Task: estimate the r2SCAN+U result for Fe5 O12 Ti3 (P1).
Answer: average volume per atom 10.4 Å³/atom

Q: What does HSE06 give for Br6 I1 Nb3 S1 (P3m1)?
A: The theoretical smallest direct gap is 1.58 eV, the theoretical band gap in the presence of spin-orbit coupling is 1.58 eV and the theoretical direct band gap with SOC is 1.58 eV.